Within r2SCAN+rVV10, a Cl atom (bonded to 3 Cu of the surface; one of 3 alike) of reacted SbCl3 (split into Sb (on Cu) and 3 × Cl (on Cu)) on pristine Cu(111) (surface concentration Γ = 1.14 nm⁻²) (remark: other products may be lower) is found to have a shortest Cl–Cu bond length to the surface of 2.33 Å, a length of the longest bond from chlorine to surface copper of 2.40 Å and a height above the topmost non-hydrogen atom of the adsorbate-free surface of 1.9 Å.